Simulation summary

Within transition-state theory on rev-vdW-DF2//r2SCAN+rVV10, the reaction AlHMe2 → AlMe2* + H* (AlHMe2 = hydridodimethylaluminium) on clean TiN (100) facet (1.16 nm² cell, gas at 10 Pa) (remark: this method missed its lab check on sticking probabilities; a structure isn't fully relaxed; the product can fall back, so it assumes a further step that takes 1 s; with estimated vibrations) is found to have a log10 of the site-normalised net rate (s⁻¹) at 150 °C, parallel reactions not considered of -17.2, a log10 of the site-normalised net rate (s⁻¹) at 250 °C, parallel reactions not considered of -14.1, a log10 of the site-normalised net rate (s⁻¹) at 350 °C, parallel reactions not considered of -11.9 and a log10 of the site-normalised net rate (s⁻¹) at 450 °C, parallel reactions not considered of -10.7. Within transition-state theory on optB88-vdW//r2SCAN+rVV10, the reaction MoCl5 → MoCl4* + Cl* at a full inhibitor layer of aniline (bound by aniline → C6H6N* + H*; 1.4 per nm²) on dried amorphous SiO2, with strained, exposed Si and 1.4 free OH per nm² (1.45 nm² cell, gas at 10 Pa) (remark: not checked against measurements; one patch of a glass that a learned potential made; the product can fall back, so it assumes a further step that takes 1 s; the slab has a lower form; with estimated vibrations) is found to have a log10 of the site-normalised net rate (s⁻¹) at 250 °C, parallel reactions not considered of -5.1, a log10 of the site-normalised net rate (s⁻¹) at 400 °C, parallel reactions not considered of -6.9 and a log10 of the site-normalised net rate (s⁻¹) at 550 °C, parallel reactions not considered of -8.1. The reaction N-H* + MoO2Cl2 → N-MoO2Cl* + HCl at a full inhibitor layer of CF3C2H4SH (bound by CF3C2H4SH + NH2* → C3H4SF3* + NH3; 3.4 per nm²), less one molecule per cell, on a-Si$_{3}$N$_{4}$ with 4.3 NH$_{2}$/nm² and 4.3 NH/nm² (1.16 nm² cell, gas at 10 Pa) was studied in transition-state theory on optB88-vdW//r2SCAN+rVV10 (remark: not checked against measurements; a lower path may exist; its edge-sharing tetrahedra may be unusually reactive; one patch of a glass that a learned potential made; the reference layer relaxed to a lower form; the slab has a lower form; with estimated vibrations), where its log10 of the site-normalised net rate (s⁻¹) at 250 °C, parallel reactions not considered equals -2.5, its log10 of the site-normalised net rate (s⁻¹) at 400 °C, parallel reactions not considered equals -2.1 and its log10 of the site-normalised net rate (s⁻¹) at 550 °C, parallel reactions not considered equals -1.9. Within transition-state theory on rev-vdW-DF2//r2SCAN+rVV10, the reaction HfCp(NMe2)3 → Hf(C5H5)(NMe2)2* + NMe2* (HfCp(NMe2)3 = (cyclopentadienyl)tris(dimethylamido)hafnium) at a full inhibitor layer of benzaldehyde (bound by benzaldehyde → C7H5O* + ½ H2; 2.5 per nm²), less one molecule per cell, on bare Ru(0001) slab (1.57 nm² cell, gas at 10 Pa) (remark: not checked against measurements; the product can fall back, so it assumes a further step that takes 1 s; with estimated vibrations) is found to have a log10 of the site-normalised net rate (s⁻¹) at 150 °C, parallel reactions not considered of -24.6, a log10 of the site-normalised net rate (s⁻¹) at 250 °C, parallel reactions not considered of -23.8 and a log10 of the site-normalised net rate (s⁻¹) at 350 °C, parallel reactions not considered of -23.2. The reaction MoO2Cl2 → MoO2Cl* + Cl* at a full inhibitor layer of 1,3-dimethylimidazol-2-ylidene (bound by IMe → C5H7N2* + ½ H2; 2.6 per nm²), less one molecule per cell, on bare Mo(110) slab (1.54 nm² cell, gas at 10 Pa) was studied in transition-state theory on optB88-vdW//r2SCAN+rVV10 (remark: not checked against measurements; a structure isn't fully relaxed; from a constrained structure, not a true saddle; its electronic state is in doubt; the product can fall back, so it assumes a further step that takes 1 s; with estimated vibrations), where its log10 of the site-normalised net rate (s⁻¹) at 250 °C, parallel reactions not considered equals -5.1, its log10 of the site-normalised net rate (s⁻¹) at 400 °C, parallel reactions not considered equals -3.9 and its log10 of the site-normalised net rate (s⁻¹) at 550 °C, parallel reactions not considered equals -3.2. Within transition-state theory on HSE06-D3(BJ)//r2SCAN+rVV10, the reaction O-H* + MoCl5 → O-MoCl4* + HCl at a full inhibitor layer of butylphosphonic acid (bound by BuPO3H2 + OH* → PC4H10O3* + H2O; 5.4 per nm²) on amorphous Al2O3 with 7.2 OH per nm² (1.11 nm² cell, gas at 10 Pa) (remark: not checked against measurements; from a constrained structure, not a true saddle; one patch of a glass that a learned potential made; the final products' energy is unknown; the reference layer relaxed to a lower form; the slab has a lower form; with estimated vibrations) is found to have a log10 of the site-normalised net rate (s⁻¹) at 250 °C, parallel reactions not considered of -89.5, a log10 of the site-normalised net rate (s⁻¹) at 400 °C, parallel reactions not considered of -70.1 and a log10 of the site-normalised net rate (s⁻¹) at 550 °C, parallel reactions not considered of -57.7. The reaction O-H* + HfCp(OMe)3 → O-Hf(C5H5)(OMe)2* + MeOH (HfCp(OMe)3 = (cyclopentadienyl)trimethoxohafnium) on amorphous TiO$_{2}$ surface with an OH density of 4.1 nm⁻² (1.46 nm² cell, gas at 10 Pa) was studied in transition-state theory on r2SCAN+rVV10 (remark: this method missed its lab check on sticking probabilities; one patch of a glass that a learned potential made; with estimated vibrations), where its log10 of the site-normalised net rate (s⁻¹) at 150 °C, parallel reactions not considered equals 3.8, its log10 of the site-normalised net rate (s⁻¹) at 250 °C, parallel reactions not considered equals 4.1, its log10 of the site-normalised net rate (s⁻¹) at 350 °C, parallel reactions not considered equals 4.1 and its log10 of the site-normalised net rate (s⁻¹) at 450 °C, parallel reactions not considered equals 4.0. The reaction Ru(tmm)(CO)3 → Ru(CO)3* + tmm* (Ru(tmm)(CO)3 = tricarbonyl(trimethylenemethane)ruthenium) on bare W(110) slab (1.13 nm² cell, gas at 10 Pa) was studied in transition-state theory on r2SCAN+rVV10 (remark: this method missed its lab check on sticking probabilities; a higher saddle may lie on the way; the adsorbed molecule has a nearly broken bond; the product can fall back, so it assumes a further step that takes 1 s; with estimated vibrations), where its log10 of the site-normalised net rate (s⁻¹) at 150 °C, parallel reactions not considered equals 0.8, its log10 of the site-normalised net rate (s⁻¹) at 250 °C, parallel reactions not considered equals 2.9, its log10 of the site-normalised net rate (s⁻¹) at 350 °C, parallel reactions not considered equals 2.6 and its log10 of the site-normalised net rate (s⁻¹) at 450 °C, parallel reactions not considered equals 2.3. Within transition-state theory on r2SCAN+rVV10, the reaction AcOH → OAc* + H* (by O-H scission; AcOH = acetic acid) on bare Cu(111) slab (0.88 nm² cell, gas at 10 Pa) (remark: this method missed its lab check on sticking probabilities; assumes that the H is carried off) is found to have a log10 of the site-normalised net rate (s⁻¹) at 150 °C, parallel reactions not considered of 2.5, a log10 of the site-normalised net rate (s⁻¹) at 250 °C, parallel reactions not considered of 2.2, a log10 of the site-normalised net rate (s⁻¹) at 350 °C, parallel reactions not considered of 2.1 and a log10 of the site-normalised net rate (s⁻¹) at 450 °C, parallel reactions not considered of 2.0. Within transition-state theory on optB88-vdW//r2SCAN+rVV10, the reaction SiH3Me → SiH2Me* + H* (SiH3Me = methylsilane) on amorphous HfO2 with 6.7 OH per nm² (1.19 nm² cell, gas at 10 Pa) (remark: r2SCAN+rVV10 missed its lab check on sticking probabilities; one patch of a glass that a learned potential made; the product can fall back, so it assumes a further step that takes 1 s; the product is barely a minimum; with estimated vibrations) is found to have a log10 of the site-normalised net rate (s⁻¹) at 150 °C, parallel reactions not considered of -17.1, a log10 of the site-normalised net rate (s⁻¹) at 250 °C, parallel reactions not considered of -16.5, a log10 of the site-normalised net rate (s⁻¹) at 350 °C, parallel reactions not considered of -16.0 and a log10 of the site-normalised net rate (s⁻¹) at 450 °C, parallel reactions not considered of -15.7.